Simulation summary

With TASK on r²SCAN+rVV10 geometries, we obtain for the Ru/o-Hf0.5Zr0.5O2/Ru stack in short circuit ((111)-oriented Pca2_1 film, (0001)-oriented metal) (6 cation planes, ordered alloy, hcp Ru strained to fit the film, single-domain abrupt model, P vs cubic fluorite, top-interface electrode layer of W instead of Ru, P↓ away from the top) (remark: the same calculation in HSE06 missed its lab check) an electron barrier (interface that the polarization points away from) of 1.87 eV, an electron barrier (interface that the polarization points toward) of 2.42 eV, a hole barrier (interface that the polarization points away from) of 3.43 eV and a hole barrier (interface that the polarization points toward) of 2.88 eV.
With optB88-vdW//rev-vdW-DF2, we obtain for the reaction Mo(CH2CHCH2)Cp(CO)2* → Mo(CH2CCH2)Cp(CO)2* + H* on Mo(321) precovered with 1.8 (Cp) per nm² (1.67 nm² cell) (remark: the same calculation in rev-vdW-DF2 missed its lab check on clean surfaces' barriers; the clean surface was searched harder than the layer; it binds differently on the clean surface) an energy of the transition state less that on the clean surface, both relative to the gas of 1.04 eV.
Calculations on NF3 adsorbed on bare InP(110) (coverage 0.68 per nm², intact) with RPBE-D3//r²SCAN+rVV10 (remark: the same calculation in r2SCAN+rVV10 missed its lab check; at best metastable, as a reacted form is lower in r2SCAN+rVV10) yield an adsorption energy (negative if bound) of -0.07 eV.
With HSE06 (partly with r²SCAN force constants) + T-matrix and Boltzmann transport, we obtain for interstitial H (H_i) in sphalerite ZnTe (N_defect = 1e20 cm^-3, charge state -1, free-carrier scattering omitted) (remark: the same calculation in r2SCAN missed its lab check on dopants that give free carriers; the defect's scattering is probably a little low; rough, as an atom is too loosely held to be harmonic) a mean phonon-defect scattering rate (0.5 THz) of 1.7 ns⁻¹, a mean phonon-defect scattering rate (1 THz) of 18 ns⁻¹, a mean phonon-defect scattering rate (1.5 THz) of 51 ns⁻¹ and a mean phonon-defect scattering rate (2 THz) of 59 ns⁻¹.
With HSE06, we obtain for the Ta–S complex (Ta_Hf–S_O) in m-HfO2 (charge 0, spin 1/2, on the O site with 3 Hf at a mean 2.08 Å, about C1 symmetry, nucleus: O with 1 Ta at 2.11 Å and 3 Hf at 2.14 to 2.25 Å, 2.11 Å from the atom with the most spin) a principal ¹⁷O hyperfine value (smallest in size) of 4.91 MHz, a principal ¹⁷O hyperfine value (middle in size) of 6.40 MHz, a principal ¹⁷O hyperfine value (largest in size) of -14.3 MHz and a core-polarization part of the isotropic ¹⁷O hyperfine coupling of 3.75 MHz.
Calculations on an O atom (bonded to 1 Ga and 3 Zn; 2.76 Å from the defect) at interstitial H (charge +1; as a hydroxyl; nearest metals Ga at 2.4 Å, Zn at 2.5 Å, Zn at 2.6 Å, Zn at 2.8 Å and Ga at 2.9 Å) in amorphous Ga-Zn mixed oxide with a molar Ga-to-Zn ratio of 1:2 with HSE06 on r²SCAN geometries (remark: such values missed their lab check; a learned potential made the glass; includes a lasting rearrangement of the glass) yield a quadrupole coupling C_Q of ¹⁷O of -3.29 MHz.
With r²SCAN+rVV10, we obtain for the W/o-Hf0.5Zr0.5O2/W stack in short circuit ((001)-oriented Pca2_1 film, (110)-oriented metal) (8 cation planes thick, ordered alloy, bcc W strained to the oxide's in-plane lattice, abrupt single-domain model, P relative to fluorite (cubic), polarization up, one extra O atom between cation planes 3 and 4 from the bottom, 79 Å² per O, neutral, plane index counted from the interface the polarization points away from) (remark: not checked against measurements) a density of states at the Fermi level in cation plane 7 of 0.0085 per eV per cation and a density of states at the Fermi level in cation plane 8 of 0.22 per eV per cation.
Calculations on a Ti atom (in I3Ti; bonded to 3 I, and to Cl of the surface) of reacted TiI4 (split into ClI3Ti (with Cl from the slab, with no bond to the surface) and I (on Si)) on Cl–Si(100)(2×1) with one Si–Cl bond per dimer atom (0.85 nm⁻² coverage) with HSE06 ΔSCF on r²SCAN+rVV10 geometries (remark: not checked against measurements; other products may be lower; less sure, as electrons probably drifted into a level that the hole pulls down; less sure for a transition metal in a compound) yield a core-level Ti 2p3/2 binding-energy shift (relative to Ti bonded to 4 I in gaseous titanium tetraiodide) of -0.63 eV.
Calculations on Ca/Hf co-doped rocksalt Al0.75Sc0.25N with 8.33% Ca and 8.33% Hf on the cation sites (relaxed lattice parameters and positions (zero stress), one Al28Sc12Hf4Ca4N48 SQS, no configurational averaging) with HSE06 on r²SCAN+rVV10 geometries (remark: not checked against measurements) yield a highest filled level relative to the wurtzite phase's (aligned at the anions) of 0.74 eV and a lowest empty level relative to the wurtzite phase's (aligned at the anions) of -0.78 eV.
With DD-r²SCAN, we obtain for the Si–Cu complex (Si_As–Cu_Ga) in cubic GaAs (most stable geometry for each charge state) (remark: the pair may not be bound) a transition level above valence band (-1/-2) of 0.74 eV, a pressure coefficient of the transition level's height above the valence band (-1/-2) of 13 meV/GPa and a pressure coefficient of the transition level's depth below the conduction band (-1/-2) of 101 meV/GPa.
With r2SCAN, we obtain for the Mn_Co + H_i defect complex in Co (Fm-3m, #225) (supercell with 108 lattice sites) (remark: not checked against measurements; r2SCAN overstates cobalt's moment) a binding energy (of the most stable configuration found, positive if they attract) of 0.095 eV.
With r²SCAN molecular dynamics, we obtain for the recoil ejection of AlF from the surface of AlN(0001) with 75% of a monolayer of F, counted per top Al atom (13.7 eV recoil along the outward surface normal applied to AlF as a unit, bridging ligands included, 3 Al-N and 1 F-Al surface bonds, Al 1.81 Å beneath the topmost atom, 1.00 nm² supercell, T = 0 K, single MD trajectory, fragment taken as the kicked atoms with any ligands carried along, less any that detached) a kinetic energy of the departing fragment along the normal (at 7.24 fs) of 11.99 eV, a kinetic energy of the departing fragment along the normal (at 15.16 fs) of 8.65 eV, a kinetic energy of the departing fragment along the normal (at 24.25 fs) of 5.44 eV, a kinetic energy of the departing fragment along the normal (at 36.52 fs) of 2.63 eV, a kinetic energy of the departing fragment along the normal (at 54.69 fs) of 1.23 eV and a kinetic energy of the departing fragment along the normal (at 77.36 fs) of 0.96 eV.
Calculations on the band of the symmetric N-H stretch of hydrogen-bonded NH2 bonded to Si (one mode per cell) at the reacting site after the step N-H* + HfCl4 → N-HfCl3* + HCl on β-Si3N4(10-10) (NH2: 4.5 nm⁻², NH: 4.5 nm⁻²) (1.3 nm² supercell) with rev-vdW-DF2 (remark: the product may have lower forms) yield a mean length of the stretching bonds of 1.025 Å.
With HSE06 on r²SCAN geometries, we obtain for an O atom (bonded to 1 In and 2 Ga; 3.18 Å from the defect) at interstitial H (charge +1; as a hydroxyl; nearest metals Ga at 2.5 Å, Ga at 2.6 Å, In at 2.8 Å, Ga at 2.8 Å and Ga at 2.8 Å) in amorphous In-Ga mixed oxide with a molar In-to-Ga ratio of 1:5 (remark: such values missed their lab check; a learned potential made the glass; includes a lasting rearrangement of the glass) a quadrupole coupling C_Q of ¹⁷O of 5.60 MHz.
Calculations on the reaction SiH2I2* → SiHI2* + H* on Si-terminated IrSi(011) (axes b < a < c) precovered with 5.1 F per nm² (1.57 nm² surface supercell) with harmonic transition-state theory on r²SCAN+rVV10//rev-vdW-DF2 (remark: the same calculation in rev-vdW-DF2 missed its lab check on clean surfaces' barriers; any barrier to entering the layer is left out; the saddle is mainly another motion than the bond's breaking) yield a log10 of the reaction probability per collision from the gas (300 °C, if the layer doesn't block it) of 0.0.
With PBEsol on HSE06 geometries, we obtain for Fe incorporated on the La sublattice (Fe_La) in hexagonal La2O3 (charge +3, spin 2, about C1 symmetry, nucleus: Fe with 4 O at 1.70 to 1.73 Å, part of the defect and with the most spin) (remark: transition-metal guests' couplings missed their lab check; this charge is never the stable one; a lower, rearranged state exists; not a gapped ground state in this method; the orbital term is left out, and may be large) an isotropic ⁵⁷Fe hyperfine coupling a of -9.07 MHz and an axial ⁵⁷Fe hyperfine coupling b (A∥ = a + 2b) of -1.69 MHz.